bare (111)-oriented palladium surface, surface Pd atom (bonded to 9 Pd, and to N and Ti of the adsorbate; 0.2 Å above the adsorbate-free surface's top heavy atom; one of 2 alike) beside the adsorbed product of the step Ti(NMe2)4 → Ti(NMe2)3* + NMe2*, surface coverage 0.95 nm⁻²
functional: r2SCAN ΔSCF on r2SCAN+rVV10 geometries
remark: its lab check passed, but had no case like this; the product may have lower forms
core-level Pd 3d5/2 binding energy (from the Fermi level, calibrated to one measured line): 335.46 eV
core-level Pd 3d5/2 binding-energy shift (relative to the substrate's own line): 0.38 eV
initial-state part of the Pd 3d5/2 shift (relative to the substrate's own line): 0.30 eV
final-state (screening) part of the Pd 3d5/2 shift (relative to the substrate's own line): 0.08 eV

Si, carbon in an interstitial position paired with a substitutional indium atom, μ$_{tot}$(q = 0) = 1 μB, μ$_{tot}$(q = -1) = 0 μB
functional: HISS + one-dimensional multiphonon theory with HSE06 coupling
remark: other routes probably dominate; such values missed their lab check badly, and real capture can be far faster
direct multiphonon capture cross-section at 300 K (electron capture at charge 0): 2.6e-18 cm²

bare (110)-oriented tungsten surface, Si atom (bonded to H and 3 N) of intact adsorbed SiH(NMe2)3, surface coverage 0.88 nm⁻²
functional: r2SCAN ΔSCF on r2SCAN+rVV10 geometries
remark: not checked against measurements; at best metastable, as a reacted form is lower
core-level Si 2p3/2 binding-energy shift (relative to Si bonded to H and 3 N in gaseous SiH(NMe2)3, after adding the adsorbate-free surface's work function): 0.32 eV
initial-state part of the Si 2p3/2 shift (relative to Si bonded to H and 3 N in gaseous SiH(NMe2)3, after adding the adsorbate-free surface's work function): 2.95 eV
final-state (screening) part of the Si 2p3/2 shift (relative to Si bonded to H and 3 N in gaseous SiH(NMe2)3, after adding the adsorbate-free surface's work function): -2.63 eV

amorphous solid W$_{48}$B$_{12}$N$_{40}$, structure obtained by quenching the liquid
functional: GGA-PBEsol
remark: some light atoms bonded to each other; not fully relaxed; a learned potential made the glass
density: 13.5 g/cm³

Ge–Ge bond scission by HF$_{2}$⁻ in water for the germanium model cluster Ge(OH)$_{2}$F–GeH$_{3}$, explicit solvation by 3 further H2O, 1 mol dm⁻³ etchant, associative mechanism as an alternative to the lowest route found
functional: r2SCAN-D4/SMD//B3LYP-D4
remark: this method missed its lab check; the vibrations don't confirm a saddle; ωB97M-V's barriers for Ge and SiGe are far above those from measured etch rates
Gibbs energy barrier at 25 °C (largest rise from the reactants or any minimum reached first): 125.8 kJ/mol

N vacancy near the interface of Si$_{3}$N$_{4}$ deposited on the polar faces of GaN, 6.0 Å inside GaN from its N-polar (000$\bar{1}$) interface with Si$_{3}$N$_{4}$ (interface 2), bonded to 4 Ga
functional: HSE06 hybrid DFT
remark: one site in one model; a metastable level; this method missed its lab check
transition level above valence band of amorphous Si3N4 (+2/+1): 0.16 eV
transition level below conduction band of amorphous Si3N4 (+2/+1): 4.28 eV

amorphous oxide of Ga and Zn in the atomic ratio 1:2, O atom (bonded to 4 Zn; 3.51 Å from the defect) at an O vacancy (charge +2; the missing O was bonded to 2 Ga and 1 Zn; nearest metals Zn at 2.8 Å, Ga at 2.9 Å, Ga at 3.0 Å, Zn at 3.0 Å and Ga at 3.3 Å)
functional: LAK on r2SCAN geometries
remark: such values missed their lab check; a learned potential made the glass; includes a lasting rearrangement of the glass; the sign means little, as η is near 1
quadrupole coupling C_Q of ¹⁷O: 2.57 MHz

the gas-phase ion-pair formation e⁻ + GeMe3(NiPr2) → GeMe2(NiPr2)⁺ + CH3⁻ + e⁻
functional: B2GP-PLYP-D3(BJ)//ωB97X-D3(BJ)
remark: not checked against measurements
thermochemical threshold energy at 0 K: 8.66 eV

InAl3As4 (P-43m), Pd on In's site, an ordered alloy
functional: r2SCAN with HSE06 band edges
zero phonon line (electron capture at charge 0): 1.20 eV
relaxation energy (electron capture at charge 0): 0.17 eV
mean phonon energy (electron capture at charge 0): 29 meV
lower bound on the Huang Rhys factor (electron capture at charge 0): 6.0
classical barrier to nonradiative capture (electron capture at charge 0): 1.51 eV
emission width at 300 K (electron capture at charge 0): 0.23 eV

gaseous SrO, name: strontium monoxide
functional: binary-encounter-Bethe (BEB) theory on G0W0 levels//ωB97X-D3(BJ)
remark: not checked against measurements
total electron-impact ionization cross section at 50 eV: 10.2 Å²
total electron-impact ionization cross section at 70 eV: 9.92 Å²
total electron-impact ionization cross section at 100 eV: 9.12 Å²
total electron-impact ionization cross section at 200 eV: 6.80 Å²
total electron-impact ionization cross section at 500 eV: 3.82 Å²
total electron-impact ionization cross section at 1000 eV: 2.27 Å²

bare (111)-oriented nickel surface, C atom (in C2H5Zn; bonded to 3 H and C) of the adsorbed product of the step ZnEt2 → ZnEt* + Et*, surface coverage 1.20 nm⁻²
functional: RPBE ΔSCF on r2SCAN+rVV10 geometries
remark: not checked against measurements; the product may have lower forms; the hole is probably overscreened in this small cell; a charge-transfer final state, so the main line may lie higher
core-level C 1s binding-energy shift (relative to C bonded to 3 H and C in gaseous ZnEt2, after adding the adsorbate-free surface's work function): -1.07 eV

HfZrO$_{4}$ (Pc, no. 7), strontium replacing hafnium paired with scandium replacing hafnium, polar orthorhombic phase, Hf and Zr in alternate (001) planes, charge 0, spin 1/2, about C1 symmetry, nucleus: Hf with 7 O at 2.02 to 2.24 Å, 2.1 Å from the atom with the most spin
functional: HSE06 hybrid DFT
remark: a lower, rearranged state exists; the isotropic part lacks core polarization
isotropic ¹⁷⁷Hf hyperfine coupling a: -25.4 MHz
axial ¹⁷⁷Hf hyperfine coupling b (A∥ = a + 2b): -0.82 MHz

rhombohedral ZnInGaO$_{4}$ (R3m, no. 160), yttrium replacing zinc, ordered host, 1×10²⁰ defects per cm³ in charge state +1, at 300 K, within the RTA, excluding free-carrier scattering
functional: PBEsol (partly with r2SCAN force constants) + T-matrix and Boltzmann transport
remark: the same calculation in r2SCAN missed its lab check on dopants that give free carriers; the defect's scattering is probably a little low; the real, disordered material conducts heat much less well
phonon mean free path (below which 50% of the heat is carried): 180 nm

cubic OsSi (Pm$\bar{3}$m, no. 221), freestanding 1.46-nm-thick (110)-oriented thin film, number of atomic layers N = 7
functional: PBEsol on rescaled r2SCAN geometries
density of states at the Fermi level: 0.368 states/(eV atom)

α-cristobalite SiO$_{2}$(101) surface with 4.9 single silanol groups per nm², C atom (in a molecule with no bond to the surface; bonded to 3 H and Si) of intact adsorbed SiMe(OMe)3, surface coverage 0.61 nm⁻²
functional: r2SCAN ΔSCF on r2SCAN+rVV10 geometries
remark: its lab check passed, but had no case like this
core-level C 1s binding energy (from the vacuum level of the adsorbate-free surface, calibrated to one measured line): 290.88 eV

Ge dangling bond (backed by two Si and one Ge) with P in place of the Ge near the interface of SiO2 on relaxed Si0.5Ge0.5(001), within Si$_{0.5}$Ge$_{0.5}$, 0.5 Å from interface no. 2
functional: HSE06 hybrid DFT
remark: one site in one model; not checked against measurements
passivation reaction energy (negative if exothermic) exchanging atoms with black P and Ge (Fermi level at mid-gap of Si0.5Ge0.5): -1.10 eV